Pb2Cd2Sn4Te7S in #8 was studied in DFT-PBEsol, where its mixing enthalpy with respect to Imma PbCdSn2Te4 and Imma PbCdSn2S4 equals 15.09 meV per atom.